Computed values

According to TASK, an N vacancy in the interfacial region of pseudomorphic Al0.5Ga0.5N on GaN(0001) (6.1 Å into the Al0.5Ga0.5N from interface 1, the Ga face, (0001), of GaN against Al0.5Ga0.5N, at a site bonded to 2 Al + 2 Ga) (remark: one site in one model; a metastable level in HSE06; the same calculation in HSE06 missed its lab check) has a transition level above valence band of GaN (+3/+2) of 0.07 eV.

At the r2SCAN+rVV10 level, a (001) superlattice of perovskite CaTiO3 and CaHfO3 (1 and 1 cation planes in turn, stress-free, space group P21) (remark: not checked against measurements) shows a share of O in the valence band edge of 0.94, a share of Hf in the valence band edge of 0.05, a share of Ti in the conduction band edge of 0.91 and a share of O in the conduction band edge of 0.07.

At the r2SCAN+rVV10 + transition-state theory with a kT/h prefactor level, an O vacancy near the interface of SiO2 on the ±c polar faces of 4H-SiC (5.6 Å into the amorphous SiO2 from interface 2, the C face, (000-1), of 4H-SiC against SiO2, total charge 0, reaction: Si-Si + a free H atom → Si• + H-Si, or a bridge of H) (remark: one path at one site in one model; not checked against measurements) shows a log10 of the zero-point-corrected reverse rate per second (at 125 °C) of 0.2 and a log10 of the zero-point-corrected reverse rate per second (at 400 °C) of 5.6.

At the transition-state theory on r2SCAN+rVV10 level, one Mo adatom at the A step of Al(111), the step with a square microfacet (remark: this method missed its lab check on barriers; the adatom is metastable, as it's lower once it enters or rearranges the surface) shows a rate per path of hopping on the terrace (25 °C) of 2.5e+10 s⁻¹ and a rate per path of hopping on the terrace (100 °C) of 6.9e+10 s⁻¹.

At the r2SCAN+rVV10//rev-vdW-DF2 level, the loss of one H atom from adsorbed CH3OH to the Mo(110) surface, leaving CH2OH* and H*, at an iodine precoverage of 6.2 atoms per nm² (1.12 nm² cell) (remark: the same calculation in rev-vdW-DF2 missed its lab check on clean surfaces' barriers) shows an activation barrier from the adsorbed reactant of 1.13 eV, a reverse activation barrier from the separately adsorbed products of 1.09 eV, an energy of the transition state relative to the gas-phase reactant of 0.52 eV and an energy of the transition state less that on the clean surface, both relative to the gas of 0.77 eV.

According to PBE0-D3(BJ)//ωB97X-D3(BJ), gas-phase protolytic ligand exchange between RuCl4 and (CH3)2NNH2 forming Ru(CH3N(CH3)NH)Cl3 and HCl (remark: the same calculation in ωB97M-V missed its lab check on transition metals' reaction enthalpies; a ground state's spin is unsure) has a reaction enthalpy at 298 K of -65.2 kJ/mol.

At the LAK on r2SCAN geometries level, an O atom (bonded to 4 In; 2.89 Å from the defect) at an O vacancy (charge +2; the missing O was bonded to 3 In; nearest metals In at 2.2 Å, In at 2.4 Å, In at 2.7 Å, Zn at 2.9 Å and In at 3.4 Å) in amorphous oxide of In and Zn in the atomic ratio 5:1 (remark: such values missed their lab check; a learned potential made the glass) shows a quadrupole coupling C_Q of ¹⁷O of 2.79 MHz.

At the LAK on r2SCAN geometries level, an O atom (bonded to 3 In and 1 Zn; to 2 In and 1 Zn without the defect; 3.54 Å from the defect) at interstitial H (charge +1; as a hydroxyl; nearest metals Zn at 2.3 Å, Zn at 2.4 Å, In at 2.7 Å, Zn at 2.9 Å and In at 2.9 Å) in amorphous oxide of In and Zn in the atomic ratio 2:1 (remark: such values missed their lab check; a learned potential made the glass) shows a quadrupole coupling C_Q of ¹⁷O of -1.07 MHz.

According to PBEsol ΔSCF on r2SCAN+rVV10 geometries, an N atom (in C2H10N3Si; bonded to 2 H and N) of the adsorbed product of the step N-SiH(NMe2)2* + N2H4 → N-SiH(NMe2)(NHNH2)* + HNMe2 (earlier: SiH(NMe2)3 binds at N-H and loses NMe2 as HNMe2) on β-Si3N4(0001) with 6.0 NH2 and 6.0 NH per nm² (coverage 0.67 per nm²) (remark: its lab check passed, but had no case like this; the product may have lower forms) has a core-level N 1s binding energy (from the vacuum level of the adsorbate-free surface, calibrated to one measured line) of 403.74 eV and a core-level N 1s binding-energy shift (relative to the substrate's own line) of 3.19 eV.

According to r2SCAN with semicore states, a Ga atom (bonded to 4 O at 1.79 to 1.87 Å) in amorphous multicomponent oxide with In, Ga and Zn cations in a mole ratio of 3:1:1 (defect-free, quenched sample 8) (remark: such values missed their lab check; a learned potential made the glass) has a quadrupole coupling C_Q of ⁷¹Ga of 13.2 MHz.

According to ωB97X-D3(BJ), gaseous Si(GeH3)(NMe2)3⁺ (doublet, cation of: tris(dimethylamino)(germyl)silane) has a Hirshfeld charge on the Si atom of 0.43 e, a Hirshfeld charge on the germyl ligand of 0.22 e, a Hirshfeld charge on each dimethylamido ligand of 0.12 e, a Hirshfeld spin population on the Si atom of 0.10, a Hirshfeld spin population on the germyl ligand of 0.40 and a Hirshfeld spin population on each dimethylamido ligand of 0.16.

According to r2SCAN+rVV10, a free-standing (-111) slab of monoclinic (P21/c) Hf0.5Zr0.5O2 with 8 cation layers (Hf and Zr in alternate planes, with 4 × (O replaced by 2 F) on each face per 44 Å² cell) (remark: not checked against measurements) has a mean bond length of O bound to 3 cations (at the surface) of 2.06 Å, a mean Bader charge of O bound to 3 cations (at the surface) of -1.25 e, a mean bond length of O bound to 4 cations (at the surface) of 2.20 Å and a mean Bader charge of O bound to 4 cations (at the surface) of -1.33 e.

At the r2SCAN+rVV10 level, a Pca2_1 HfO2 (010) slab in vacuum (6 cation layers) (polar axis c, 2×1 cell, bare, doped with 1 Al for Hf and 1 interstitial H per 53 Å² cell, dopants in the second cation layer at the face with the higher vacuum level before doping) (remark: not checked against measurements) shows a mean change on doping in the bond vectors of cation layer 1 (counted from the face with the higher vacuum level before doping) of 0.11 Å, a mean change on doping in the bond vectors of cation layer 2 (counted from the face with the higher vacuum level before doping) of 0.25 Å, a mean change on doping in the bond vectors of cation layer 3 (counted from the face with the higher vacuum level before doping) of 0.59 Å, a mean change on doping in the bond vectors of cation layer 4 (counted from the face with the higher vacuum level before doping) of 0.08 Å, a mean change on doping in the bond vectors of cation layer 5 (counted from the face with the higher vacuum level before doping) of 0.04 Å and a mean change on doping in the bond vectors of cation layer 6 (counted from the face with the higher vacuum level before doping) of 0.02 Å.

According to ωB97M-V//r2SCAN+rVV10, the reaction NH3(g) + H* → NH2* + H2(g) (exchange with a surface group; the two bonds swap partners) at a surface Si atom on 2 × 1 H-covered (001) surface of cubic 3C-SiC (1.52 nm² cell) (remark: not checked against measurements) has an activation barrier (from the adsorbed state) of 1.74 eV, a transition-state energy (relative to the separated reactants) of 1.47 eV, a reverse barrier (from the adsorbed products) of 1.85 eV and an overall barrier (largest rise from any state to a later one, desorption included) of 1.74 eV.

At the DD-r2SCAN level, N on O's site next to Ti on In's site in bixbyite In2O3 [Ia-3] (in its lowest form at each charge) (remark: not checked against measurements) shows a relaxation volume (charge +3, Fermi level at the valence band top) of 3.3 Å³ and a relaxation volume (charge +3, Fermi level at the conduction band bottom) of 20.4 Å³.

According to r2SCAN+rVV10//rev-vdW-DF2, AlH3(N(CH3)3) adsorbed on Al-terminated RuAl(100) precovered with 3.1 (Cp) per nm² (1.61 nm² cell) (remark: the same calculation in rev-vdW-DF2 missed its lab check on clean surfaces) has an adsorption energy (negative if bound) of -1.38 eV.